First-principles data

Ba2Pt6AlP (R-3m), (11-20) surface, 13.1 Å film by PBEsol -> density of states within about 0.2 eV of the Fermi energy 0.437 states/eV per atom
cubic TaW$_2$Mo (F$\bar{4}$3m, #216), (110) surface, 11.2 Å slab by LDA -> density of states within about 0.2 eV of the Fermi energy 0.701 states/eV per atom
cubic CaMnF$_6$ (Fm$\bar{3}$m, #225), (001) surface, 4.0 Å slab by PBEsol -> magnetization M 0.38 μB/atom
orthorhombic Ga$_5$Al$_2$As$_7$ (Imm2, #44), neutral vacancy on the Al sublattice, 28-atom host supercell by PBEsol (remark: doubtful) -> net spin magnetization integrated over the cell 0.168 μ_B, maximum spin magnetic moment on a single atom 0.031 μ_B
orthorhombic Rb$_2$LiVO$_4$ (Cmc2$_1$, #36), neutral Rb self-interstitial, 32-atom host supercell by PBEsol -> net spin magnetization integrated over the cell 1 μ_B, maximum spin magnetic moment on a single atom 0.243 μ_B
trigonal NbW$_3$Se$_5$Te$_3$ (P3m1, #156), neutral Li in an interstitial position, 36-atom host supercell by PBEsol+DMFT -> largest lasting magnetic moment of any d shell in the paramagnetic regime 0.206 μ_B, instantaneous d-shell moment (maximum over sites) 1.749 μ_B
ScPd7As2 (I4/mmm), (100) surface, 4.0 Å film by r²SCAN -> density of states within about 0.2 eV of the Fermi energy 0.510 states/eV per atom
orthorhombic MnNi$_5$ (Cmmm, #65) by r²SCAN -> volume per atom 11.0 Å³ per atom
hexagonal Zr$_4$C$_3$P (P6$_3$/mmc, #194) by r²SCAN -> density of states within about 0.4 eV of the Fermi energy 0.193 states/eV per atom
trigonal CoSi$_4$ (P3$_1$21, #152), neutral vacancy on the Si sublattice (site 2 of 3), 30-atom host supercell by PBEsol (remark: doubtful: the average over energy may be far from the value at the Fermi level itself, and can even change the other way) -> density of states within about 0.4 eV of the Fermi energy 0.292 states/eV per atom
Zr$_2$Nb, (100) film, thickness ≈ 8 Å, V substituted for the outermost Nb by HSE06 -> calculated E$_g$ 0.00 eV
hexagonal Sc$_2$TiB$_6$ (P6/mmm, #191) by BLYP -> calculated E$_g$ 0.00 eV